formula  case  functional  remark  result
Gd,Sc-codoped polar orthorhombic (Pca2_1) HfO₂ with Gd on 6.25% and Sc on 6.25% of the cation sites and compensating vacancies on 3.12% of the O sites  stress-free, one quasi-random Hf28Gd2Sc2O62 cell, single domain, axis 1 the long one and 3 along the polarization as counted from fluorite  r²SCAN  not checked against measurements  piezoelectric coefficient e33 -1.04 C m⁻²; piezoelectric coefficient e31 -1.22 C m⁻²; piezoelectric coefficient e32 -1.26 C m⁻²; piezoelectric coefficient e15 -0.12 C m⁻²; piezoelectric coefficient e24 0.57 C m⁻²
polar orthorhombic HfO₂ (space group 29) with cation-site Al at 6.25% and compensating O vacancies on 1.56% of the O sublattice  (111) film at +1% biaxial strain, one quasi-random Hf30Al2O63 cell, single domain, axis 1 the long one and 3 along the polarization as counted from fluorite  r2SCAN+rVV10  not checked against measurements  piezoelectric coefficient e33 -1.34 C m⁻²; piezoelectric coefficient e31 -2.23 C m⁻²; piezoelectric coefficient e32 -1.65 C m⁻²; piezoelectric coefficient e15 -0.41 C m⁻²; piezoelectric coefficient e24 0.78 C m⁻²
w-AlN:Dy with Dy at 16.7% of cation sites  stress-free, one quasi-random Al40Dy8N48 cell, single domain  r2SCAN+rVV10  not checked against measurements  piezoelectric coefficient e33 1.70 C m⁻²; piezoelectric coefficient e31 -0.71 C m⁻²; piezoelectric coefficient e15 -0.38 C m⁻²; piezoelectric stress constant e31,f of a clamped thin film -1.38 C m⁻²
w-GaN:Sc with Sc at 16.7% of cation sites  (0001) film at -3% biaxial strain, one quasi-random Ga40Sc8N48 cell, single domain  r2SCAN+rVV10  not checked against measurements  piezoelectric coefficient e33 0.57 C m⁻²; piezoelectric coefficient e31 -0.68 C m⁻²; piezoelectric coefficient e15 -0.48 C m⁻²; piezoelectric stress constant e31,f of a clamped thin film -0.87 C m⁻²
wz-ZnO with La and compensating vacancies on 8.33% and 4.17% of the cation lattice sites, respectively  stress-free, one quasi-random Zn42La4O48 cell, single domain  PBEsol  not checked against measurements  piezoelectric coefficient e33 1.20 C m⁻²; piezoelectric coefficient e31 -0.44 C m⁻²; piezoelectric coefficient e15 -0.30 C m⁻²; piezoelectric stress constant e31,f of a clamped thin film -1.01 C m⁻²
polar orthorhombic (Pca21) ZrO2 with La on 6.25% of the cation sites and Ta on 6.25% of the cation sites  stress-free, one quasi-random Zr28La2Ta2O64 cell, single domain, axis 1 the long one and 3 along the polarization as counted from fluorite  PBEsol  not checked against measurements  piezoelectric coefficient e33 -1.76 C m⁻²; piezoelectric coefficient e31 -1.77 C m⁻²; piezoelectric coefficient e32 -1.72 C m⁻²; piezoelectric coefficient e15 -0.26 C m⁻²; piezoelectric coefficient e24 0.82 C m⁻²
polar orthorhombic HfO₂ (space group 29) with cation-site Bi at 12.5% and compensating O vacancies on 3.12% of the O sublattice  stress-free, one quasi-random Hf28Bi4O62 cell, single domain, axis 1 the long one and 3 along the polarization as counted from fluorite  r2SCAN+rVV10  not checked against measurements  piezoelectric coefficient e33 -1.44 C m⁻²; piezoelectric coefficient e31 -1.81 C m⁻²; piezoelectric coefficient e32 -1.54 C m⁻²; piezoelectric coefficient e15 -0.45 C m⁻²; piezoelectric coefficient e24 0.57 C m⁻²
polar orthorhombic HfO₂ (space group 29) with cation-site Ba at 3.12% and compensating O vacancies on 1.56% of the O sublattice  (001) film at 0% biaxial strain, one quasi-random Hf31BaO63 cell, single domain, axis 1 the long one and 3 along the polarization as counted from fluorite  r²SCAN  not checked against measurements  piezoelectric coefficient e33 -1.29 C m⁻²; piezoelectric coefficient e31 -1.88 C m⁻²; piezoelectric coefficient e32 -1.62 C m⁻²; piezoelectric coefficient e15 -0.33 C m⁻²; piezoelectric coefficient e24 0.53 C m⁻²
polar orthorhombic (Pca21) ZrO2 with La on 12.5% of the cation sites and compensating vacancies on 3.12% of the O sites  stress-free, one quasi-random Zr28La4O62 cell, single domain, axis 1 the long one and 3 along the polarization as counted from fluorite  PBEsol  not checked against measurements; the polar phase is strongly distorted; functionals disagree widely  piezoelectric coefficient e33 -0.30 C m⁻²
GaN (wurtzite), Mg content 25% and Ti content 25% of cation sites  stress-free, one quasi-random Ga24Mg12Ti12N48 cell, single domain  PBEsol  not checked against measurements  piezoelectric coefficient e33 1.36 C m⁻²; piezoelectric coefficient e31 -0.44 C m⁻²; piezoelectric coefficient e15 -0.22 C m⁻²; piezoelectric stress constant e31,f of a clamped thin film -1.09 C m⁻²
Y-doped wurtzite AlN (8.33% of cations replaced), dopants in full columns along [0001]  stress-free, Al44Y4N48 cell, single domain  HSE06  not checked against measurements  piezoelectric coefficient e33 1.57 C m⁻²; piezoelectric coefficient e31 -0.63 C m⁻²; piezoelectric coefficient e15 -0.38 C m⁻²; piezoelectric stress constant e31,f of a clamped thin film -1.12 C m⁻²
wurtzite Al₀.₆₇Sc₀.₃₃N carrying Be on the cation sublattice at 4.17% site occupancy and O on the anion sublattice at 4.17% site occupancy  stress-free, one quasi-random Al30Sc16Be2N46O2 cell, single domain  r²SCAN  not checked against measurements  piezoelectric coefficient e33 2.50 C m⁻²; piezoelectric coefficient e31 -0.64 C m⁻²; piezoelectric coefficient e15 -0.21 C m⁻²; piezoelectric stress constant e31,f of a clamped thin film -2.14 C m⁻²